Formula, Case, Method, Remark, Impurity segregation energy at the most favourable site with respect to a substitutional lattice site in bulk TiSi2 (negative = exothermic) [eV]
substitutional W on Ti sites at the (113) twin boundary of C54-TiSi2, "1 solute atom per 0.72 nm², axes chosen with a < b < c", RPBE, not checked against measurements, 0.01